Simulation summary

Compound, Symmetry, Method, Remark, Result
cubic Cs2SCl6, Fm-3m, r²SCAN, -, hole mass (harmonic mean over directions) 2.652 m_e
CsCaSbBr6, P312, LDA, -, hole mass (harmonic mean over directions) 2.640 m_e; shear modulus (Hill average) 2.96 GPa; Young's modulus (Hill average) 7.98 GPa; elastic constant C11 25.56 GPa; elastic constant C12 18.48 GPa
monoclinic InGa2Al3As4Sb2, Cm, r²SCAN, -, hole mass (harmonic mean over directions) 0.193 m_e; highest zone-centre vibration of the computed cell 357.4 cm⁻¹; energy of mixing from In3Al3As4Sb2 and Ga3Al3As4Sb2 in the Cm structure 0.558 meV/atom
CsNaHgO2, I4mm, TASK, -, hole mass (harmonic mean over directions) 1.717 m_e
triclinic Cs2Bi2O5, P1, AM05, doubtful, hole mass (harmonic mean over directions) 2.073 m_e
monoclinic MgBeCd4Se2Te4, C2, optB88-vdW, -, hole mass (harmonic mean over directions) 0.225 m_e
tetragonal AuAlS2, I-42d, LDA, -, hole mass (harmonic mean over directions) 0.496 m_e
Ba2AgP, R3m, PBEsol, doubtful, hole mass (harmonic mean over directions) 0.900 m_e
monoclinic Na2YScTe4, P2/m, TASK, -, hole mass (harmonic mean over directions) 0.383 m_e
rhombohedral CsIF6, R-3m, mBEEF, doubtful, hole mass (harmonic mean over directions) 5.016 m_e
monoclinic Si6CSn2Ge3, C2, HSE06, -, hole mass (harmonic mean over directions) 0.188 m_e; energy of mixing from Si6CGe5 and Si6CSn5 in the C2 structure 15.64 meV/atom
LiInS2, I41/amd, r²SCAN, doubtful, hole mass (harmonic mean over directions) 0.691 m_e